Computed values

With r2SCAN+SOC, we obtain for Y3GeTe2 (Immm) (remark: doubtful: it includes the strain energy of another functional's geometry) an E_form of -1.51 eV/atom.

Calculations on RhBi2 (P2_1/c) with MACE-MPA-0 (machine-learned potential) yield an E_form of -0.22 eV/atom.

With GGA-PBEsol, we obtain for Ta5Mo2 (I4/mmm) an E_form of -0.11 eV/atom.

With PET-OMat-S (machine-learned potential), we obtain for Ba3Au2Ge4 (C2/m) an E_form of -0.64 eV/atom.

Calculations on AgCu (P4/mmm) with SevenNet-l3i5 (machine-learned potential) yield an E_form of 0.03 eV/atom.

Calculations on Au4Cu2Li2Zn (C2/m) with PET-OMAD-S (machine-learned potential) yield an E_form of -0.27 eV/atom.

Calculations on Sn2Te5 (C2/m) with r²SCAN yield an E_form of -0.10 eV/atom.

With r2SCAN+SOC, we obtain for HfMoSi (Pnma) (remark: doubtful: it includes the strain energy of another functional's geometry) an E_form of -0.74 eV/atom.

Calculations on a sheet of TaSn2S6 (C2/m) (1 layer) with HSE06+D3(BJ) (remark: doubtful: it includes the strain energy of another functional's geometry) yield an E_form of -0.64 eV/atom.

Calculations on Sr4Cu4Si7Ge (Cm) with PET-MAD-S 1.6 (machine-learned potential) yield an E_form of -0.42 eV/atom.

Calculations on a 2D sheet of TaNbAgS4 (P3m1) (1L nanosheet) with MACE-MPA-0 (machine-learned potential) (remark: doubtful: it includes the strain energy of another functional's geometry) yield an E_form of -0.88 eV/atom.

Calculations on ZrAg2In (Fm-3m) with r²SCAN yield an E_form of -0.16 eV/atom.